DFT results

Formula, Symmetry, System, Functional, Remark, E_f [eV atom⁻¹]
monoclinic Cd2PbSe3, No. 15, -, DFT-LDA, doubtful: it includes the strain energy of another functional's geometry, -0.47
trigonal HgMn5Se3Te3, No. 156, -, DFT (PBEsol), -, -0.02
Na4ZnBi2, R-3m, -, SOGGA, -, -0.18
monoclinic AsCrS2, No. 12, -, DFT (PBEsol), doubtful: it relaxed to a cell whose proportions differ from the given one's by over 8%, -0.34
trigonal Ge3SSe2Te3, No. 156, -, rev-vdW-DF2, -, -0.05
SnGeSSe3, P21/m, -, r2SCAN+D3(BJ), -, -0.33
tetragonal Ag3MnZn4, No. 123, -, MACE-MPA-0 (machine-learned potential), -, -0.03
tetragonal CrIr2Rh, No. 123, -, DFT (PBEsol), -, -0.19
Ga4N2PAs, P3m1, P3m1 order with 20% unlike pairs, r2SCAN meta-GGA, -, -0.26
trigonal Pb4SeSn2Te5, No. 156, -, MACE-MPA-0 (machine-learned potential), -, -0.41
rhombohedral Fe3IrSi4, No. 146, -, LAK, doubtful: it includes the strain energy of another functional's geometry, -0.14
orthorhombic PbSe3Zr, No. 38, -, RPA@r2SCAN, -, -0.93
monoclinic BiFeTe, No. 14, -, PET-OMat-S (machine-learned potential), -, 0.02
rhombohedral AlCuF6, No. 148, -, WC, doubtful: it includes the strain energy of another functional's geometry, -2.33
trigonal HfSSe2TeW, No. 156, -, SCAN+rVV10, -, -0.82
In2B2P3Sb, R3m, -, DFT-LDA, doubtful: it includes the strain energy of another functional's geometry, 0.12